Calculated properties

We ran binary-encounter-Bethe (BEB) theory on G0W0 levels//ωB97X-D3(BJ) on gaseous BCl3(thf) (name: trichloro(tetrahydrofuran)boron) (remark: this method missed its lab check) and found that its total electron-impact ionization cross section at the peak is 24.4 Å².
We ran harmonic transition-state theory on optB88-vdW//rev-vdW-DF2 on the surface reaction HF(a) → F(a) + H(a) over Si-terminated NbSi2(10-12) precovered by F at 16.3 per nm² (periodic surface cell of 1.53 square nanometres) (remark: the same calculation in rev-vdW-DF2 missed its lab check on clean surfaces' barriers; the layer has a lower arrangement that the search missed; the barrier may be too high, as the path starts above the reactants' lowest state; the surface itself rearranges; the layer rearranges into a higher form than its reference, and a lower one may exist; may include a further rebuilding of the surface) and found that its log10 of the unblocked reaction probability per gas-surface encounter at 300 °C (no blocking by the layer) is -10.8.
When P on Te's site in Mg3CdTe4 (P-43m) (an ordered alloy) is calculated with HSE06 hybrid DFT (remark: spin-orbit coupling matters here, and is left out; the host's gap may be too narrow; not checked against measurements), the charge-state transition level (+/-) referenced to the VBM is 0.54 eV and the charge-state transition level (+/-) under the CBM is 2.22 eV.
We ran r2SCAN on r2SCAN+rVV10 geometries on intact adsorbed EtSH on bare α-Al2O3(1-102) (coverage 0.82 per nm²) (remark: at best metastable, as a reacted form is lower) and found that its change in the vacuum energy level from the adsorbate-free to the adsorbate-covered surface is -0.60 eV.
When BH3* + Cl* → BH2* + HCl* on Mo(321) (7.2 Cl/nm² precoverage) (periodic surface cell of 1.11 square nanometres) is calculated with r2SCAN+rVV10//rev-vdW-DF2 (remark: the same calculation in rev-vdW-DF2 missed its lab check on clean surfaces' barriers; the layer rearranges into a higher form than its reference, and a lower one may exist; it binds differently on the clean surface), the difference in gas-referenced transition-state energy between the covered and clean surfaces (covered − clean) is 0.61 eV.
We ran rev-vdW-DF2//r2SCAN+rVV10 on the etch step (*Ge)3GeF + H2O(g) + H2O(g) → (*Ge)3Ge(OH) + HF(g) + H2O(g) (H2O replacing F, with a second H2O as the proton's relay) on Ge(111), with one F on each top Ge atom (1.25 nm² cell) (remark: not checked against measurements) and found that its total co-adsorption energy of the two molecules in the initial state, negative for binding is -1.15 eV, its energy change of reaction, separated reactants to products after desorption is 0.12 eV, its ΔE_rxn (separated reactants → adsorbed products, before desorption) is -1.03 eV and its E_des of both gaseous products is 1.15 eV.
When a Si atom (bonded to 1 H at 1.48 Å, 2 O at 1.63 to 1.64 Å and 1 Si at 2.36 Å; bonded to the added H; 0.1 Å into the Si0.75Ge0.25 from the interface) at interstitial H (charge 0; spin moment 1 μB; 0.9 Å into the amorphous SiO2 from the interface) in a stack of SiO2/strained-Si0.75Ge0.25(001) (in-plane lattice constant of Si) is calculated with HSE06 ΔSCF (remark: atoms' shifts narrowly missed their lab check; one small model of the interface; the alloy is an ordered stand-in; the mean of any spin-split line; the frozen core made Si's shifts 12% too large in test molecules), the Si 2p core-level shift (CLS) from the mean binding energy inside the Si0.75Ge0.25 in the absence of the defect is 2.05 eV.
When Ba incorporated on the In sublattice in InSb-I (optimal growth conditions for doping, Ba at -2.48 eV and In at -0.3 eV on a chemical-potential scale where the pure elements are 0) is calculated with r2SCAN+rVV10 with HSE06 band edges + a hydrogenic model with r2SCAN's band mass (remark: an unsure finite-size correction; not converged with the cell's size; not checked against measurements), the ΔE_f(q = 0) with the Fermi energy at the VBM is 2.48 eV.